Task: estimate the r²SCAN result for ScNi₃ intermetallic [P6₃/mmc, No. 194].
Answer: size of the Ni NMR quadrupolar coupling CQ 5.19 MHz and position of the highest-frequency peak in the nickel NQR spectrum 2.95 MHz

Task: estimate the r²SCAN result for TaNiRhPt [I-4m2].
Answer: size of the Ni NMR quadrupolar coupling CQ 19.6 MHz, position of the highest-frequency peak in the nickel NQR spectrum 9.81 MHz, rhodium electric field gradient (Vzz) 3.29 ×10²¹ V/m² and asymmetry parameter of the electric field gradient at Rh 0.00

Q: What does r²SCAN give for Sc₃MgAl₂ intermetallic [P4/mmm, No. 123]?
A: The size of the Al NMR quadrupolar coupling CQ is 2.02 MHz and the position of the highest-frequency peak in the aluminum NQR spectrum is 0.606 MHz.

Q: What does r²SCAN give for BaVTeO6 [P-31c]?
A: The size of the V NMR quadrupolar coupling CQ is 13.3 MHz, the position of the highest-frequency peak in the vanadium NQR spectrum is 2.85 MHz, the tellurium electric field gradient (Vzz) is 1.38 ×10²¹ V/m², the asymmetry parameter of the electric field gradient at Te is 0.41, the oxygen electric field gradient (Vzz) is 8.52 ×10²¹ V/m² and the asymmetry parameter of the electric field gradient at O is 0.30.